First-principles data

* Ni₃GeSi₅ (Imm2, #44): r²SCAN mass density 5.35 g/cm3, energy above the convex hull of competing phases 46 meV/atom, cohesive energy 4.87 eV/atom, total DOS at the Fermi energy 0.27 per eV per atom
* RhSe2 (Pnma): r²SCAN mass density 7.34 g/cm3, energy above the convex hull of competing phases -34 meV/atom, cohesive energy 4.02 eV/atom; vs measured: RhSe2 (pyrite, Pa-3): density = 8.03 g/cm³ (powder, experimental density)
* ordered BeSiSb₀.₅As₁.₅ (Pmma, #51): r²SCAN mass density 4.31 g/cm3, energy above the convex hull of competing phases 51 meV/atom, cohesive energy 3.68 eV/atom
* Li₁₁Ti₂₄N₃₆ (Pmmm, #47): r²SCAN mass density 4.30 g/cm3, energy above the convex hull of competing phases 32 meV/atom, cohesive energy 5.84 eV/atom, total DOS at the Fermi energy 0.10 per eV per atom
* V2O5 (P4/nmm): r²SCAN mass density 3.37 g/cm3, energy above the convex hull of competing phases 32 meV/atom, cohesive energy 5.81 eV/atom; vs measured: V2O5 (Pmmn): density = 3.36 g/cm³ (293 K), cohesive energy = 5.56 eV per atom
* plumbous oxide (Cmcm, #63): r²SCAN mass density 7.49 g/cm3, energy above the convex hull of competing phases 21 meV/atom, cohesive energy 4.03 eV/atom; vs measured: PbO (phase not stated): density = 9.13 g/cm³, cohesive energy = 661.5 kJ/mol (298.15 K, atomisation enthalpy at 298 K)
* Ba12Lu22AgScO48 (P1): r²SCAN mass density 8.50 g/cm3
* MoAg₅₅Al₈ (P4/mmm, #123): r²SCAN mass density 9.54 g/cm3, energy above the convex hull of competing phases 45 meV/atom, cohesive energy 3.01 eV/atom, total DOS at the Fermi energy 0.29 per eV per atom
* BaTi₃₀Mo₆N₃₉ (P-31m, #162): r²SCAN mass density 5.70 g/cm3, energy above the convex hull of competing phases 74 meV/atom, cohesive energy 6.38 eV/atom, total DOS at the Fermi energy 0.26 per eV per atom
* Sr₃SnNb₈O₂₄ (C2, #5): r²SCAN mass density 5.38 g/cm3, energy above the convex hull of competing phases 47 meV/atom, cohesive energy 6.51 eV/atom
* Mn₈Ir₉Au₅Al₄ (P4/mmm, #123): r²SCAN mass density 14.28 g/cm3, energy above the convex hull of competing phases 37 meV/atom, cohesive energy 5.24 eV/atom, total DOS at the Fermi energy 0.38 per eV per atom
* Mo₃Se₃I (R-3, #148): r²SCAN mass density 6.63 g/cm3, energy above the convex hull of competing phases -5 meV/atom, cohesive energy 4.26 eV/atom, total DOS at the Fermi energy 0.41 per eV per atom
* Cs5As3O10 (P41212): r²SCAN mass density 4.57 g/cm3, energy above the convex hull of competing phases -15 meV/atom, cohesive energy 4.03 eV/atom
* CuAlSi₂P₄ (I-4, #82): r²SCAN mass density 3.04 g/cm3, energy above the convex hull of competing phases -9 meV/atom, cohesive energy 4.20 eV/atom
* BaGe₃ (P6₃/mmc, #194): r²SCAN+rVV10 mass density 5.78 g/cm3, energy above the convex hull of competing phases 65 meV/atom, cohesive energy 4.02 eV/atom, total DOS at the Fermi energy 0.33 per eV per atom
* HfZr₂N (Cmc2₁, #36): r²SCAN mass density 8.69 g/cm3, energy above the convex hull of competing phases 16 meV/atom, cohesive energy 6.66 eV/atom, total DOS at the Fermi energy 0.61 per eV per atom
* Ag9Zr3O16 (P-4): r²SCAN mass density 7.42 g/cm3, energy above the convex hull of competing phases 125 meV/atom, cohesive energy 4.32 eV/atom, total DOS at the Fermi energy 0.23 per eV per atom
* TaW₂Sn (P4/nmm, #129): r²SCAN mass density 14.61 g/cm3, energy above the convex hull of competing phases 219 meV/atom, cohesive energy 6.66 eV/atom, total DOS at the Fermi energy 0.73 per eV per atom
* ordered GeTe₀.₄S₁.₆ (P-4, #81): r²SCAN mass density 2.57 g/cm3, energy above the convex hull of competing phases 24 meV/atom, cohesive energy 3.48 eV/atom
* KIr₄Al₃Ge (P4/nmm, #129): r²SCAN+rVV10 mass density 10.58 g/cm3, energy above the convex hull of competing phases 43 meV/atom, cohesive energy 5.93 eV/atom, total DOS at the Fermi energy 0.25 per eV per atom
* monoclinic arsenic(III) selenide (P2₁/c, #14): r²SCAN+D4 mass density 4.83 g/cm3, energy above the convex hull of competing phases -32 meV/atom; vs measured: density = 4.85 g/cm³ (monoclinic, single crystal, 293 K)
* CsTa9GaTe4 (P4/mmm): r²SCAN mass density 10.71 g/cm3, energy above the convex hull of competing phases 156 meV/atom, cohesive energy 5.86 eV/atom, total DOS at the Fermi energy 0.58 per eV per atom
* Cs2Ir3Sb3 (P63/mcm): r²SCAN+rVV10 mass density 7.31 g/cm3, energy above the convex hull of competing phases 289 meV/atom, cohesive energy 4.20 eV/atom
* Ta9Nb3In5C8 (Pmm2): GGA-PBEsol mass density 12.05 g/cm3, energy above the convex hull of competing phases 9 meV/atom, total DOS at the Fermi energy 0.30 per eV per atom
* potassium osmate(VI) (I4/mmm, #139): r²SCAN mass density 5.53 g/cm3, energy above the convex hull of competing phases 62 meV/atom, cohesive energy 4.54 eV/atom, total DOS at the Fermi energy 0.32 per eV per atom
* ReCoNi₂ (Cmcm, #63): r²SCAN mass density 13.15 g/cm3, energy above the convex hull of competing phases 162 meV/atom, cohesive energy 5.28 eV/atom, total DOS at the Fermi energy 1.02 per eV per atom
* Pt14AlGe (P4/mmm): r²SCAN mass density 19.38 g/cm3, energy above the convex hull of competing phases 28 meV/atom, cohesive energy 5.68 eV/atom, total DOS at the Fermi energy 1.16 per eV per atom
* Zr₁₂Sn₂RuTaO₃₂ (I-42m, #121): r²SCAN mass density 6.55 g/cm3, energy above the convex hull of competing phases 91 meV/atom, cohesive energy 6.98 eV/atom
* ScP5O14 (Pnma): r²SCAN mass density 2.94 g/cm3, energy above the convex hull of competing phases 26 meV/atom, cohesive energy 5.50 eV/atom
* Bi4PtTe3 (R-3m): r²SCAN+D4 mass density 9.25 g/cm3, energy above the convex hull of competing phases 26 meV/atom, total DOS at the Fermi energy 0.29 per eV per atom
* InGe₄SbTe₆ (P-3m1, #164): r²SCAN+rVV10 mass density 6.36 g/cm3, energy above the convex hull of competing phases 81 meV/atom, cohesive energy 3.13 eV/atom, total DOS at the Fermi energy 0.07 per eV per atom
* HfVSi₂ (Pbam, #55): r²SCAN mass density 7.79 g/cm3, energy above the convex hull of competing phases 84 meV/atom, cohesive energy 5.76 eV/atom, total DOS at the Fermi energy 0.34 per eV per atom